Computed values

| crystal | space group | case | method | remark | result |
|---|---|---|---|---|---|
| TiCuB (titanium copper boride) | Cmcm | (001) surface, 6.0 Å thick | GGA-PBEsol | - | electron work function 4.18 eV |
| Mg8Bi | I4/mmm | (100) surface, 4.9 Å film | r2SCAN+SOC | doubtful | DOS within ~0.2 eV of E_F 0.632 states/eV per atom |
| Y8C4Bi | C2/m | (110) surface, 6.9 Å thick | GGA-PBEsol | - | specific surface energy 1.32 J/m^2 |
| MgHfZrZn | P4mm | (110) surface, 6.5 Å film | HSE06 | doubtful: it includes the strain energy of another functional's geometry | specific surface energy 1.56 J/m^2 |